At the HSE06 (partly with r²SCAN force constants) + T-matrix and Boltzmann transport level, the Ni interstitial in diamond cubic silicon (uncharged defects at 1E20/cm3, 300 K, relaxation-time approx.) (remark: the same calculation in r2SCAN missed its lab check; rough, as an atom is too loosely held to be harmonic) shows a phonon frequency at 50% cumulative lattice thermal conductivity of 1.9 THz and a mean free path below which phonons carry 50% of the heat of 710 nm. At the r²SCAN with HSE06 band edges level, Si incorporated on the Pb sublattice in tetragonal lead titanium oxide (P4mm, tetragonal) (under the most favourable growth conditions for the dopant, Δμ_Si = -3.77 eV and Δμ_Pb = 0 eV relative to the elemental phases) (remark: not checked against measurements) shows a formation energy (charge +2, Fermi level at VBM) of -0.65 eV and a defect formation enthalpy with the Fermi energy at midgap of 2.41 eV. At the r2SCAN meta-GGA level, cleavage through a sheet of Y on Al sites in the (10-10) plane of AlN (P63mc) (wurtzite structure, 1.62 Y per nm² or 1 per 4 primitive cells of the plane, neutral cell, cut between atomic planes 1.79 Å apart, with Al and N outermost on both sides) shows a decohesion energy for complete rigid separation of 5.646 J/m^2. At the r²SCAN with HSE06 band edges level, the N interstitial in corundum-type gallia (dopant-favourable growth limit, μ_N − μ_N(elemental) = -1.03 eV) (remark: a lower state may be missing; an unsure finite-size correction; not checked against measurements) shows a formation energy (charge +5, Fermi level at VBM) of -2.44 eV, a formation energy (charge +4, Fermi level at VBM) of -1.10 eV and a formation energy (charge +3, Fermi level at VBM) of 0.10 eV. At the optB88-vdW//rev-vdW-DF2 level, CO2* dissociation to CO* + O* on O/Mo(110) with an initial coverage of 10.7 O atoms/nm² (cell cross-section 1.12 nm^2) (remark: the same calculation in rev-vdW-DF2 missed its lab check on clean surfaces' barriers; the layer has a lower arrangement that the search missed) shows a forward activation barrier from the adsorbed reactant of 0.13 eV, an activation energy of the reverse reaction from the separately adsorbed products of 2.02 eV and a change in apparent activation energy relative to the clean surface, both measured from the gas phase of 1.11 eV. At the ωB97M-V/SMD//B3LYP-D4 level, the aqueous cleavage of the Ge-O bond of Ge(OH)3-OSiH3 (a cluster model of SiGe's oxide) by H2PO4⁻ (3 further explicit waters, etchant at 1 mol/L, an alternative to the lowest path found, associative path) (remark: this method missed its lab check) shows a Gibbs free energy of activation ΔG‡ at 25 °C for the greatest climb from the reactants or any previously reached minimum of 35.2 kJ mol⁻¹. At the ωB97M-V//r²SCAN+rVV10 with a CCSD(T) cluster correction level, the reaction N-H* + BCl3 → N-BCl2* + HCl (first ligand exchange) on β-Si3N4(0001) with mixed NH2 (6.0 per nm²) and NH (6.0 per nm²) termination (periodic surface cell, 1.50 nm²) (remark: not checked against measurements) shows an E_ads of the unreacted molecule (negative = bound) of -1.73 eV, a reaction energy after desorption of the gaseous product, relative to the separated reactants of -0.84 eV, an E(adsorbed products) − E(separated reactants), before desorption of -0.83 eV and a desorption energy of the volatile product of -0.02 eV. At the LAK + Boltzmann transport with a constant mean free path level, Cu1 Hf1 Si2 (P4/nmm, tetragonal) (relaxed using the r2SCAN functional) (remark: not checked against measurements) shows a [ρ(B) − ρ(0)]/ρ(0) (orbital, B ⊥ J, mean of three axes, Bλ = 100 T nm) of 2.1 %, a [ρ(B) − ρ(0)]/ρ(0) (orbital, B ⊥ J, mean of three axes, Bλ = 1000 T nm) of 53 %, an ordinary (orbital) longitudinal magnetoresistance averaged over three axes at a field–mean-free-path product of 100 T nm of 1.2 % and an ordinary (orbital) longitudinal magnetoresistance averaged over three axes at a field–mean-free-path product of 1000 T nm of 19 %. At the r2SCAN meta-GGA level, O at an interstitial site in amorphous In-Ga-Zn oxide (In:Ga:Zn = 1:4:1 at. ratio) (at a site where it rests at charge 0 as a peroxide ion, with O bonded to Ga at 1.96 Å, In at 2.28 Å, and O bonded to Ga at 1.97 Å, Ga at 2.11 Å, Fermi level at the conduction band minimum, against ½O2) (remark: a learned potential made the glass; not checked against measurements, and a related check on crystals missed; a single hole may be bound too weakly; one site in one model) shows an energy required to form the defect in charge state -1 of 0.29 eV. At the r2SCAN meta-GGA level, a Ga atom (bonded to 5 O; 3.93 Å from the defect) at an O vacancy (charge 0; the missing O was bonded to 3 Ga; nearest metals Ga at 1.4 Å, Ga at 1.5 Å, Ga at 2.1 Å, Ga at 3.2 Å and Ga at 3.3 Å) in amorphous Ga-Zn mixed oxide with a molar Ga-to-Zn ratio of 5:1 (remark: not checked against measurements; a learned potential made the glass; with the core hole its sign may differ) shows a Ga 1s BE shift (initial state only) vs. mean Ga BE of the defect-free film of -0.08 eV and a ΔE_B(Ga 1s, initial state) with respect to the same site in the defect-free cell of 0.07 eV. At the HSE06 hybrid DFT level, Al,Ti-codoped polar orthorhombic (Pca2_1) HfO2 with Al on 12.5% and Ti on 6.25% of the cation sites and compensating vacancies on 3.12% of the O sites (fully relaxed, single Hf26Al4Ti2O62 SQS) (remark: not checked against measurements; the polar phase is strongly distorted) shows a theoretical band gap (counting any defect levels) of 4.69 eV. At the DFT-LDA level, wurtzite ZnO alloyed with Ca at 8.33% of the cation sites ((0001) film, biaxial strain ε = -1%, one Zn44Ca4O48 quasirandom cell, no domain walls) (remark: not checked against measurements) shows an elastic constant C11 of 209 GPa, an elastic constant C12 of 137 GPa, an elastic constant C13 of 125 GPa, an elastic constant C33 of 223 GPa and an elastic constant C44 of 34 GPa. According to HSE06 ΔSCF on r²SCAN+rVV10 geometries, an O atom (bonded to C and Hf; accepting an H bond from O; one of 4 alike) of intact adsorbed Hf(OMe)4 on 4H-SiC(0001) with a monolayer of OH (one on each top Si site) (adsorbed at an areal density of 1.02/nm²) (remark: its lab check passed, but had no case like this; an idealized termination) has an O 1s binding energy (referenced to the vacuum level of the adsorbate-free surface, calibrated to one measured line) of 535.56 eV. According to HSE06 on r²SCAN geometries, a Zn atom (bonded to 4 O; 3.99 Å from the defect) at an O vacancy holding two H (charge +2; as one H on metal and a hydroxyl; the missing O was bonded to 4 In; nearest metals In at 2.0 Å, In at 2.3 Å, In at 2.4 Å, In at 2.7 Å and In at 3.6 Å) in non-crystalline In–Ga–Zn oxide with [In]:[Ga]:[Zn] = 2:1:1 (remark: such values missed their lab check; a learned potential made the glass) has a ⁶⁷Zn NMR quadrupolar coupling parameter C_Q of 18.3 MHz. At the rev-vdW-DF2 level, CH3CH2O_ads on cobalt (0001) shows a shortest O–Co bond length between adsorbate and surface of 1.98 Å, a C–H bond length in the adsorbate of 1.10 Å, a C–C bond length in the adsorbate of 1.51 Å and a C–O bond length in the adsorbate of 1.45 Å. According to DFT-LDA, wurtzite AlN alloyed with Lu at 33.3% of the cation sites ((0001) film, biaxial strain ε = +3%, one Al32Lu16N48 quasirandom cell, no domain walls) (remark: not checked against measurements) has a piezoelectric constant e33 of 3.25 C m⁻², a piezoelectric constant e31 of -0.75 C m⁻², a piezoelectric constant e15 of -0.13 C m⁻² and an e31,f of -3.20 C m⁻². According to transition-state theory on HSE06-D3(BJ)//r²SCAN+rVV10, the etch step *Al + *OH + HBr(g) → *Al-Br + H2O(g) (HBr turning OH into H2O; once the site has reacted with 1 HBr) on bare α-Al2O3(0001) (1.37 nm² cell) (remark: not checked against measurements; the barrier may be largely the molecule's release from another site; the products lie above the transition state) has a log10 of the elementary-step rate per free surface site in s⁻¹ from the gas at p = 1 Torr and T = 600 °C of 3.8, a log10 of the rate constant in s⁻¹ for reaction from the adsorbed state at 25 °C of 0.6, a log10 of the rate constant in s⁻¹ for reaction from the adsorbed state at 250 °C of 5.8 and a log10 of the rate constant in s⁻¹ for reaction from the adsorbed state at 600 °C of 8.5. At the r²SCAN+rVV10 level, the reaction Hf(NMe2)4 → C8H23HfN4* + H* (by C-H scission; Hf(NMe2)4 = tetrakis(dimethylamido)hafnium) at a full inhibitor layer of trichloro(propyl)silane (bound by Si(nPr)Cl3 → SiC3H7Cl* + 2 Cl*; 1.3 per nm²), less one molecule per cell, on bare ruthenium(0001) (simulation cell cross-section 1.57 nm²) (remark: not checked against measurements; the inhibitors move aside, over an unknown barrier) shows a saddle-point energy relative to the isolated reactants of -3.56 eV, an activation barrier from the adsorbed state of 0.49 eV, a ΔE_TS = E_TS(with inhibitor) − E_TS(without inhibitor), best site on each surface of 0.01 eV and an adsorbed-product state energy with respect to the isolated reactants of -4.51 eV. At the rev-vdW-DF2 on r²SCAN+rVV10 geometries level, one Ar atom in standard-density a-SiO2 network prepared by the bond-switch technique (at one supercell's bottleneck, ringed by 8 Si and 8 O atoms and centred 2.03 Å from the nearest atom of the empty host, with a closest Ar–O contact of 2.62 Å) (remark: the same calculation in r2SCAN+rVV10 missed its lab check on average over such films; the glass is a bond-switching model) shows a permeation energy barrier ΔE_perm (top of the easiest pathway through the glass, with the free gas as zero) of 1.28 eV and a migration barrier from the lowest-energy site to the highest saddle point on the most favorable path through the glass of 1.50 eV. At the DFT-LDA level, layered hexagonal (held flat) GaN with Zn on 16.7% of the cation sites and Zr on 16.7% of the cation sites (stress-free, one quasi-random Ga32Zn8Zr8N48 cell) (remark: the same calculation in HSE06 missed its lab check) shows a theoretical band gap (counting any defect levels) of 1.14 eV. According to PBE0-D3(BJ)//ωB97X-D3(BJ), the gas-phase dissociative ionization e⁻ + MoOCl(NEt2) → MoCl(NEt2) + O⁺ + 2 e⁻ (remark: not checked against measurements; a ground state's spin is unsure) has a thermochemical onset at 0 K of 20.14 eV. At the LAK on r²SCAN geometries level, an O atom (neighbours Ga at 1.89 Å (which has 4 O), In at 2.07 Å (5 O), In at 2.26 Å (4 O); 3.91 Å from the defect) at an O vacancy holding one H (charge 0; as H on metal; the missing O was bonded to 2 In and 2 Zn; nearest metals In at 2.1 Å, Zn at 2.4 Å, In at 2.4 Å, Zn at 2.6 Å and Ga at 4.1 Å) in underdense amorphous InGaZnO4 of density 5.24 g/cm³ (remark: not checked against measurements; a learned potential made the glass; this form is never the stable one in HSE06) shows an A_iso(¹⁷O) of -66.2 MHz, a principal value of A(¹⁷O) with the smallest magnitude of -55.1 MHz, an intermediate-magnitude principal value of the ¹⁷O hyperfine tensor of -55.8 MHz and a largest-magnitude principal component of the oxygen-17 hyperfine interaction of -87.8 MHz. According to r²SCAN molecular dynamics, one impact of a neutral 8 eV He atom on bare W(100) slab (0° off-normal, 0 K slab, initial line of flight 1.86 and 1.91 Å from two W atoms of the top layer, depth z positive into the slab from the outermost host atom) (remark: one trajectory, not a mean) has a projectile depth at 0.7 fs of -2.97 Å, a projectile depth at 4 fs of -2.32 Å, a projectile depth at 7.4 fs of -1.67 Å, a projectile depth at 10.9 fs of -1.03 Å, a projectile depth at 14.7 fs of -0.38 Å and a projectile depth at 19.3 fs of 0.25 Å. At the PBE0-D3(BJ)//ωB97X-D3(BJ) level, the gas-phase dissociative electron attachment e⁻ + nBuNH2 → nBu⁻ + NH2 (parent molecule: butylamine) (remark: not checked against measurements) shows a thermochemical onset at 0 K of 3.67 eV. At the ωB97M-V//ωB97X-D3(BJ) level, the gas-phase reaction Si(CH3)3(NHSi(CH3)3) + B(OH)(OSiH3)2 → Si(CH3)3(OB(OSiH3)2) + Si(CH3)3(NH2) (second reactant: a molecular model of boron's hydroxyl; surface modeled: silica) shows a quantum tunnelling correction factor at 100 °C from the Eckart model for the highest transition state of 1, a quantum tunnelling correction factor at 200 °C from the Eckart model for the highest transition state of 1, a quantum tunnelling correction factor at 300 °C from the Eckart model for the highest transition state of 1 and a quantum tunnelling correction factor at 400 °C from the Eckart model for the highest transition state of 1. According to B2GP-PLYP-D3(BJ)//ωB97X-D3(BJ), the gas-phase dissociative electron attachment e⁻ + MoMe(CO)2 → Mo(CO)2⁻ + CH3 (remark: not checked against measurements) has a thermochemical onset at 0 K of 1.22 eV. At the r2SCAN meta-GGA level, B at the Σ9 (221)[1-10] symmetric tilt grain boundary in fcc Cu (interstitial, 5.21 solute atoms per nm²) shows a shortest B–Cu interatomic distance of 2.08 Å, a min. B-B interatomic distance, d_min of 2.53 Å, a Bader charge of the B solute of -0.29 e and an expansion normal to the boundary relative to the clean boundary of 0.24 Å. At the harmonic transition-state theory on r²SCAN+rVV10//rev-vdW-DF2 level, the dissociation of adsorbed SiCl2I into adsorbed SiClI and adsorbed Cl on the Ru/Si-terminated (110) surface of CsCl-type RuSi (remark: the same calculation in rev-vdW-DF2 missed its lab check on barriers; the saddle has no imaginary mode on a rigid slab) shows a base-10 logarithm of the forward reaction rate constant in s⁻¹ at 200 °C of 4.0, a base-10 logarithm of the forward reaction rate constant in s⁻¹ at 300 °C of 5.6, a base-10 logarithm of the forward reaction rate constant in s⁻¹ at 400 °C of 6.7 and a log10 of the reverse rate constant in s⁻¹ at 300 °C, per site at unit coverages of 11.3. According to CCSD(T)//PBE0-D3(BJ), the gas-phase reaction SnHEt3 → SnHEt2 + Et has a bond dissociation enthalpy, ΔH_298 of 273.4 kJ mol⁻¹. According to r²SCAN+rVV10//rev-vdW-DF2, CO2* → CO* + O* on Al/Sc-terminated Al3Sc(111) (remark: the same calculation in rev-vdW-DF2 missed its lab check) has a forward activation barrier from the adsorbed reactant of 0.37 eV and a saddle-point energy with respect to the gaseous reactant of -0.95 eV. According to r²SCAN-D4//ωB97X-D3(BJ), the gas-phase reaction CH3CH2OH + Si(OH)(OSiH3)3 → H2O + Si(OSiH3)3(OCH2CH3) (second reactant: a molecular model of a lone silanol; surface modeled: silica) (remark: not checked against measurements) has a singlet TS enthalpy relative to isolated reactants (T = 298 K) of 61.8 kJ mol⁻¹. According to r²SCAN-D4//ωB97X-D3(BJ), the gas-phase electron-impact dissociative ionization e + TeOF → TeF⁺ + O + 2e (remark: not checked against measurements) has a thermochemical onset at 0 K of 13.25 eV.